Ag6F12Os (R-3) / r2SCAN meta-GGA / hole mass (in the ab plane) 21 m_e